{"compound": "La₃Y₂NbN₆", "space_group": "C2/m, no. 12", "method": "r²SCAN", "cell volume per atom [Å³/atom]": 15.3}
{"compound": "AgInSe₂", "space_group": "P3m1, no. 156", "method": "r²SCAN+rVV10", "barycentre of the filled part of the Se 4p band referenced to the Fermi energy [eV]": -3.65}
{"compound": "K₂Ti₂Sn₂O₇", "space_group": "P3̄m1, no. 164", "method": "r²SCAN shifted to the HSE06 gap", "photon energy at which the direct absorption coefficient reaches 1 μm⁻¹ [eV]": 3.43, "calculated optical absorption onset relative to E_g [eV]": 0.21, "photon energy at which the direct absorption coefficient reaches 10 μm⁻¹ [eV]": 3.74, "α at 589 nm (direct transitions only) [per μm]": 0.00, "limiting efficiency of a 0.5-micrometre-thick solar cell based on the direct absorption spectrum [%]": 1.4}
{"compound": "BaPd₃Rh₄O₁₂", "space_group": "Im3̄, no. 204", "method": "r²SCAN", "d_NN(Pd–O) [angstrom]": 1.99, "d_NN(Rh–O) [angstrom]": 2.03, "d_NN(Ba–O) [angstrom]": 2.74}
{"compound": "V₄Al₅", "space_group": "C2/m, no. 12", "method": "r²SCAN", "(ρλ)_max (worst transport axis) [×10⁻¹⁶ Ω m²]": 82.3}
{"compound": "PdV₃O₉", "space_group": "C2/c, no. 15", "method": "r²SCAN", "mean atoms-in-molecules (AIM) basin volume for Pd [Å3]": 12.0, "mean atoms-in-molecules (AIM) basin volume for V [Å3]": 7.8, "mean atoms-in-molecules (AIM) basin volume for O [Å3]": 17.0}
{"compound": "Ni₄Pt₅", "space_group": "C2/m, no. 12", "method": "r²SCAN", "cell volume per atom [Å³/atom]": 13.4}
{"compound": "AgBSe₂", "space_group": "C2/c, no. 15", "method": "r²SCAN+rVV10", "in-plane electron effective mass [mₑ]": 0.54, "electron DOS effective mass [mₑ]": 1.6, "effective conduction band density of states (300 K) [cm⁻³]": 5.1e+19, "gap to the next-higher conduction band [eV]": 0.12, "effective mass of a hole (m*_h) [mₑ]": 0.62, "in-plane hole effective mass m*_h,∥ [mₑ]": 0.47}
{"compound": "Tl₃Fe₂PaO₆", "space_group": "P3̄m1, no. 164", "method": "r²SCAN+U", "V_zz(Fe) [×10²¹ V/m²]": 6.77, "electric field gradient asymmetry η at the iron nucleus": 0.00, "V_zz(O) [×10²¹ V/m²]": 1.52, "electric field gradient asymmetry η at the oxygen nucleus": 0.05, "absolute value of the nuclear quadrupole coupling constant of oxygen [MHz]": 0.942, "highest zero-field quadrupole resonance frequency of the O nuclei [MHz]": 0.282}
{"compound": "Ba₂Au₄ZnGe₃", "space_group": "P4̄m2, no. 115", "method": "r²SCAN", "N(E_F) with SOC [per eV per atom]": 0.39}
{"compound": "AgGaTe₃", "space_group": "C2/c, no. 15", "method": "r²SCAN+rVV10 shifted to the HSE06 gap", "calculated optical absorption onset relative to E_g [eV]": 0.09, "photon energy at which the direct absorption coefficient reaches 10 μm⁻¹ [eV]": 0.77, "α at 589 nm (direct transitions only) [per μm]": 43, "limiting efficiency of a 0.5-micrometre-thick solar cell based on the direct absorption spectrum [%]": 9.1}
{"compound": "MgMnPt2", "space_group": "I4/mmm", "method": "r²SCAN", "spectral width of the indefinite-permittivity range [eV]": 0.00, "mean imaginary part of the interband dielectric function from 800 to 2500 nm": 45}
{"compound": "BiMnIn₂Se₆", "space_group": "C2/c, no. 15", "method": "r²SCAN+rVV10", "absolute value of the nuclear quadrupole coupling constant of manganese [MHz]": 3.63, "highest zero-field quadrupole resonance frequency of the Mn nuclei [MHz]": 1.09, "V_zz(In) [×10²¹ V/m²]": 6.74, "electric field gradient asymmetry η at the indium nucleus": 0.44, "absolute value of the nuclear quadrupole coupling constant of indium [MHz]": 126, "highest zero-field quadrupole resonance frequency of the In nuclei [MHz]": 20.6}
{"compound": "CuAu₂Zn₆", "space_group": "C2/m, no. 12", "method": "r²SCAN", "interband contribution to ε_2 at 3 eV": 8.7, "interband contribution to ε_2 at 5 eV": 3.9}
{"compound": "Ba₂Pt₄AgBi₃", "space_group": "P4̄m2, no. 115", "method": "r²SCAN+rVV10", "DOS at the Fermi level [per eV per atom]": 0.45}
{"compound": "Cd₅SeS₄", "space_group": "R3m, no. 160", "method": "r²SCAN+rVV10 shifted to the HSE06 gap", "n(E ⊥ c) at 589 nm": 2.54, "c-axis refractive index at 589 nm": 2.62}
{"compound": "Sr₂Cu₅Zn₄", "space_group": "Fmmm, no. 69", "method": "r²SCAN", "C_abs/V of a small sphere in water (400–700 nm) [μm²/μm³]": 30, "C_abs/V of a small sphere in water (700–1350 nm) [μm²/μm³]": 3.8}
{"compound": "Mg₁₇Ga₁₂", "space_group": "I4̄3m, no. 217", "method": "r²SCAN", "unscreened free-electron (Drude) plasma energy [eV]": 3.98, "lowest volume plasmon energy E_p [eV]": 12.87, "localized surface plasmon resonance quality factor −ε_1/ε_2 at 633 nm": 1.1, "solar-weighted absorptance of an optically thick sample [%]": 18, "T_vis of a 10 nm film [%]": 11, "mean imaginary part of the interband dielectric function from 800 to 2500 nm": 103}
{"compound": "BaAg6O4", "space_group": "Pnna", "method": "r²SCAN", "V_zz(Ba) [×10²¹ V/m²]": -8.11, "electric field gradient asymmetry η at the barium nucleus": 0.29, "absolute value of the nuclear quadrupole coupling constant of barium [MHz]": 46.3, "highest zero-field quadrupole resonance frequency of the Ba nuclei [MHz]": 23.5}
{"compound": "Ti3Al5", "space_group": "Pmmm", "method": "r²SCAN", "DOS at the Fermi level [per eV per atom]": 0.52}
{"compound": "NiRhSn₄", "space_group": "I4/mcm, no. 140", "method": "r²SCAN", "(ρλ)_max (worst transport axis) [×10⁻¹⁶ Ω m²]": 20.0}
{"compound": "BaCaMgAsP", "space_group": "Cmc2₁, no. 36", "method": "r²SCAN+rVV10", "K/μ": 1.54, "v_l [km/s]": 4.78, "shear wave velocity [km/s]": 2.82, "average speed of sound [km/s]": 3.12, "Debye temperature (Θ_D) [K]": 309, "minimum lattice thermal conductivity [W/mK]": 0.64}
{"compound": "Y₃NiAl₃Si₂", "space_group": "P6̄2m, no. 189", "method": "r²SCAN", "calculated energy band gap [eV]": 0.00}
{"compound": "CrNiSb₂", "space_group": "P3̄m1, no. 164", "method": "r²SCAN", "wavelength of the dip in reflectivity [nm]": 420, "reflectance at the dip [%]": 44}